formula	space group	method	result
HgAgSBr	Pmma	r²SCAN+rVV10	first-neighbor distance r(Hg–S) 2.38 Å; first-neighbor distance r(Ag–S) 2.50 Å; first-neighbor distance r(Ag–Br) 2.72 Å
ottemannite Sn2S3	-	r²SCAN+rVV10	first-neighbor distance r(Sn–S) 2.51 Å
FeCaSi2O6	C2/c	r²SCAN+U	first-neighbor distance r(Si–O) 1.59 Å; first-neighbor distance r(Fe–O) 2.09 Å; first-neighbor distance r(Ca–O) 2.33 Å
CuEuOSe	P4/nmm	r²SCAN	first-neighbor distance r(Eu–O) 2.29 Å; first-neighbor distance r(Cu–Se) 2.48 Å
ordered Mg0.5Zn0.5F2	C2/m	r²SCAN+rVV10	first-neighbor distance r(Mg–F) 2.00 Å; first-neighbor distance r(Zn–F) 2.03 Å
Cu2MoO7Se	P21/c	r²SCAN+rVV10	first-neighbor distance r(Se–O) 1.71 Å; first-neighbor distance r(Mo–O) 1.73 Å; first-neighbor distance r(Cu–O) 1.92 Å
foordite Nb2SnO6	-	r²SCAN	first-neighbor distance r(Nb–O) 1.84 Å; first-neighbor distance r(Sn–O) 2.16 Å
GaNb2C MAX phase	P63/mmc	r²SCAN	first-neighbor distance r(Nb–C) 2.18 Å; first-neighbor distance r(Nb–Ga) 2.83 Å